{"formula": "NaCl-type MgO with 1 Be substituted for Mg per 16 formula units", "case": "(001)-oriented film under +1% biaxial strain, space group Cm", "xc": "GGA-PBEsol", "remark": "not checked against measurements", "calculated VBM–CBM gap [eV]": 4.40}
{"formula": "substitution equilibrium [Co(H2O)6]³⁺ + F⁻ ⇄ [CoF(H2O)5]²⁺ + H2O in aqueous medium", "xc": "ωB97M-V/SMD//B3LYP-D4 with 12 explicit outer waters plus a DLPNO-CCSD(T) correction found without them", "remark": "the same calculation in ωB97M-V/SMD missed its lab check; the method's mean absolute error on like measurements is 2.3 log units", "base-10 logarithm of the binding constant K at 25 °C": 7.4}
{"formula": "gas-phase dissociation Ta(NtBu)(NMe2)3 → Ta(NtBu)(NMe2)2 + NMe2", "xc": "ωB97M-V//ωB97X-D3(BJ)", "remark": "not checked against measurements", "ΔE_diss(0 K) [eV]": 3.99}
{"formula": "an adlayer of atomic H on Sc/Si-terminated ScSi(010) (axes c < a < b)", "case": "1.16 nm² cell", "xc": "RPBE//rev-vdW-DF2", "remark": "not checked against measurements", "E_f per adsorbate at 13.8 nm⁻² (average, referenced to H2(g)) [eV]": 0.03, "E_f per adsorbate at 16.3 nm⁻² (average, referenced to H2(g)) [eV]": 0.12, "E_f per adsorbate at 20.6 nm⁻² (average, referenced to H2(g)) [eV]": 0.22}
{"formula": "amorphous In-Ga-Zn oxide (In:Ga:Zn = 4:2:3)", "case": "O atom (bonded to 3 In; to 4 In without the defect; 2.87 Å from the defect) at an O vacancy (charge +2; the missing O was bonded to 2 In and 2 Zn; nearest metals In at 2.2 Å, Zn at 2.3 Å, Zn at 2.4 Å, In at 2.5 Å and In at 3.4 Å)", "xc": "r²SCAN", "remark": "not checked against measurements; a learned potential made the glass; without the cell's charged background, about 0.2 eV higher per unit of positive charge; with the core hole its sign may differ", "initial-state O 1s core-level shift (CLS) from the mean O binding energy in the defect-free film [eV]": 0.49, "defect-induced initial-state shift in the O 1s binding energy of the same atom [eV]": -0.11}
{"formula": "aqueous half-reaction [Cu(C3H6NO2)(H2O)4]⁺ + e⁻ ⇌ [Cu(C3H6NO2)(H2O)] + 3 H2O", "case": "ligand, in any protonation state: L-alaninate", "xc": "ωB97M-V/C-PCM//B3LYP-D4 with no outer waters and a literature proton hydration energy", "remark": "the same calculation in ωB97M-V/SMD missed its lab check", "standard reduction potential on the SHE scale [V]": 0.32}
{"formula": "the gas-phase abstraction Ni(tmeda)Cl2 + CH3 → Ni(CH3N(CH3)CH2CHN(CH3)CH3)Cl2 + CH4", "case": "tmeda: tetramethylethylenediamine", "xc": "transition-state theory with Eckart tunneling on ωB97M-V//ωB97X-D3(BJ)", "remark": "not checked against measurements; spin-contaminated", "log10 of the reaction efficiency k/k_coll at 100 °C in the high-pressure limit": -9.5, "log10 of the reaction efficiency k/k_coll at 200 °C in the high-pressure limit": -8.6, "log10 of the reaction efficiency k/k_coll at 300 °C in the high-pressure limit": -7.9, "log10 of the reaction efficiency k/k_coll at 400 °C in the high-pressure limit": -7.4}
{"formula": "metallic rhodium", "sg": "Fm-3m", "case": "uniaxial tension along [111] superimposed on a constant hydrostatic pressure of 8 GPa, other stress components relaxed, stress and strain relative to the hydrostatic state", "xc": "r²SCAN", "remark": "run without spin, though a magnetic state lies lower at the highest stress", "minimum acoustic wave modulus ρv_min² (5% strain in tension) [GPa]": 101.0, "minimum acoustic wave modulus ρv_min² (7.5% strain in tension) [GPa]": 78.0}